At the r²SCAN and PBEsol+U level, Au1 Cr4 Ga1 S8 in F$\bar{4}$3m (remark: signs depend on the cell's orientation) shows a piezoelectric stress coefficient (e14) of -0.12 C/m².